Within SevenNet-l3i5 (machine-learned potential), Mn₂NiGaN (space group P4/mmm, no. 123) is found to have a bulk modulus B of 109 GPa. Within PBEsol, TiVC2 (space group P4/mmm) is found to have a bulk modulus B of 296 GPa. AlNbC2 (space group P63mc) was studied in PBEsol, where its bulk modulus B equals 158 GPa. Within PBE, antifluorite Li₂Se is found to have a bulk modulus B of 34 GPa. Cs2O6IBr (space group Cm) was studied in PBEsol, where its bulk modulus B equals 21 GPa. Within PBEsol, KLaZrO4 (space group P4/nmm) is found to have a bulk modulus B of 91 GPa. Sn₃Si₃N₈ (space group Pm, no. 6) was studied in PET-OMat-S (machine-learned potential), where its bulk modulus B equals 132 GPa. Within PET-OMat-S (machine-learned potential), PtTl₂ (space group I4/mcm, no. 140) is found to have a bulk modulus B of 57 GPa. LiNbCl₆ (space group R3̄, no. 148) was studied in SevenNet-l3i5 (machine-learned potential), where its bulk modulus B equals 10 GPa. TlPbBr₃ (space group Pm3̄m, no. 221) was studied in revPBE+D3(BJ), where its bulk modulus B equals 23 GPa. Within PBEsol, Fe₂Co₃Ni₃ (space group Fmmm, no. 69) is found to have a bulk modulus B of 221 GPa. CdPd₂ (space group Fd3̄m, no. 227) was studied in r²SCAN, where its bulk modulus B equals 136 GPa. CdZnSiO4 (space group Pmma) was studied in MACE-MPA-0+D3(BJ) (machine-learned potential), where its bulk modulus B equals 161 GPa. Within PBE+rVV10L, fcc Fe (space group Fm-3m) is found to have a bulk modulus B of 217 GPa. Experimentally, Fe (Fm-3m) has a bulk modulus of 127 GPa (fcc, zero-pressure term of linear pressure fit, synchrotron X-ray diffraction). Within PET-OMat-S (machine-learned potential), Hg₆SSe₅ (space group P3m1, no. 156) is found to have a bulk modulus B of 42 GPa. Within PET-OMat-S (machine-learned potential), ZnRhP2 (space group R3m) is found to have a bulk modulus B of 88 GPa.